titanium disilicide (TiSi2) in P6_222, C40 phase, pure shear stress on the (0001) plane in the [-12-10] direction / DFT (r2SCAN) / lowest Γ-point optical mode frequency at a shear strain of 17.5% (imaginary frequencies given as negative): 4.17 THz / lowest Γ-point optical mode frequency at a shear strain of 24.5% (imaginary frequencies given as negative): 3.44 THz
equiatomic iron-cobalt (CoFe) in Pm-3m, under [111] uniaxial tensile stress / DFT (PBEsol) (remark: past the first instability in PBEsol) / lowest phonon frequency at 20% tensile strain (small-supercell wavevectors, translational modes excluded, negative if imaginary): -0.90 THz
gallium nitride (GaN) in F-43m, under [110] uniaxial tensile stress / DFT (r2SCAN) / lowest phonon frequency at 22.5% tensile strain (small-supercell wavevectors, translational modes excluded, negative if imaginary): 3.51 THz
TaN in P-6m2, WC-type structure, in shear on (11-20) along [0001], other stresses relaxed / DFT (r2SCAN) / lowest phonon frequency at 14% shear strain (small-supercell wavevectors, translational modes excluded, negative if imaginary): 3.81 THz